Simulation summary

According to GGA-PBEsol, Al at the In position (Al_In) (site 1 of 2) in monoclinic InGa₂N₃ (#8) (substituted fraction x = 1/4) has a substitutional energy of -2.91 eV.
At the DFT-LDA level, N substituting for O (site 2 of 4) in MgAl2O4 (R3m) (1 in 16) (remark: doubtful: it includes the strain energy of another functional's geometry) shows a substitutional energy of 6.24 eV.
At the GGA-PBE level, P at the S position (P_S) in tetragonal Cu₂S (#141) ((001)-oriented, in-plane biaxial strain of +0.75%, 1 of 8 sites doped) (remark: doubtful: it includes the strain energy of another functional's geometry) shows a substitutional energy of 0.68 eV.
According to DFT-LDA, S at the I position (S_I) (next to 2 Cd) in orthorhombic CdMgBr₂I₂ (#25) (substituted fraction x = 1/8) has a substitutional energy of 1.92 eV.
At the r²SCAN+SOC level, Au at the Cu position (Au_Cu) in trigonal CuZnS₂ (#156) ((0001)-oriented, in-plane biaxial strain of +2%, 1 of 9 sites doped) (remark: doubtful: it includes the strain energy of another functional's geometry) shows a substitutional energy of 0.83 eV.
At the DFT-LDA level, Cl at the S position (Cl_S) (next to 3 Cd and 1 Hg) in trigonal Cd₂HgS₂Te (#156) (substituted fraction x = 1/8) (remark: doubtful: it includes the strain energy of another functional's geometry) shows a substitutional energy of 0.28 eV.
According to r²SCAN+rVV10, Hg at the In position (Hg_In) in orthorhombic InGa₃As₄ (#38) (substituted fraction x = 1/4) has a substitutional energy of 1.50 eV.
At the GGA-PBEsol level, Hf at the Nb position (Hf_Nb) (next to 3 C and 3 N) in hexagonal Nb₃CN₂ (#187) (substituted fraction x = 1/12) shows a substitutional energy of 0.12 eV.
At the PBE+D3(BJ) level, Br at the Se position (Br_Se) in trigonal SnWS₃Se (#156) (substituted fraction x = 1/4) shows a substitutional energy of 0.97 eV.
According to MACE-MPA-0 (machine-learned potential), Mg at the Al position (Mg_Al) in trigonal AlBN₂ (#156) (substituted fraction x = 1/9) has a substitutional energy of 1.71 eV.
According to LAK, As substituting for Si (next to 1 Mo, 5 Pt and 2 Si) in MoPt2Si3 (Pmc21) (1 in 12) (remark: doubtful: it includes the strain energy of another functional's geometry) has a substitutional energy of 1.04 eV.
At the GGA-PBEsol level, Ga at the Al position (Ga_Al) in tetragonal Li₂InAlSe₄ (#82) (substituted fraction x = 1/4) shows a substitutional energy of 0.69 eV.